First-principles data

AgPb4V3O12 [P63] was studied in HSE06 hybrid DFT, where its calculated Eg^dir equals 4.07 eV, its D_calc equals 6.39 g/cc and its decomposition energy ΔEd (compound minus competing phases) equals 9 meV per atom.
Mg4As2Te [Fd-3m, no. 227] was studied in r2SCAN+rVV10, where its D_calc equals 3.41 g/cc, its decomposition energy ΔEd (compound minus competing phases) equals 23 meV per atom and its E_coh equals 3.10 eV per atom.
The (1 0 0) surface of GeSi2O6 [P4_2/mnm, no. 136] (against: GaAs) was studied in band alignment (HSE06, as a correction to r2SCAN+rVV10) (remark: about 0.8 eV more on a face of like energy), where its HSE06 conduction band offset relative to GaAs for the most stable surface equals 0.17 eV and its minimum band offset relative to GaAs (HSE06) equals 0.17 eV.
The (1 0 1) surface of BeSiAs2 [P2_1, no. 4] was studied in r2SCAN meta-GGA, where its specific surface energy equals 0.82 J m-2.
SrPbAl4O14B4 [P-1, no. 2] was studied in r2SCAN meta-GGA, where its bulk modulus equals 55 GPa.
BiBO3 [P2_12_12_1, no. 19] was studied in HSEsol, where its calculated band-gap energy equals 4.90 eV.
Within HSE06 hybrid DFT, In2MgK2Cs2As4 [C2/m, no. 12] is found to have a calculated band-gap energy of 1.70 eV.
Within HSE06 hybrid DFT, Rb3Mg3CH3Br8 [Ama2, no. 40] is found to have a calculated Eg^dir of 4.94 eV and a calculated band gap including spin-orbit coupling of 4.91 eV.
delafossite GaCuO2 was studied in r2SCAN meta-GGA, where its net spin moment equals 0.00 μB/atom.
Within r2SCAN+rVV10, ordered Cs0.5K0.5Se [Pmmn, no. 59] is found to have a D_calc of 3.34 g/cc, a decomposition energy ΔEd (compound minus competing phases) of 46 meV per atom and an E_coh of 2.87 eV per atom.
Within RPBE, the (10-10) surface of ZnNi4Y [P6_222, no. 180] is found to have an adsorption energy of atomic hydrogen at the GGA-RPBE level of -0.81 eV, an adsorption energy of atomic nitrogen at the GGA-RPBE level of -0.68 eV and a RPBE adsorption energy difference E_ads(H) − E_ads(N) of -0.12 eV.
The (1 1 2) surface of Ga2PtLa [Cmcm, no. 63] was studied in r2SCAN meta-GGA, where its work function equals 3.48 eV.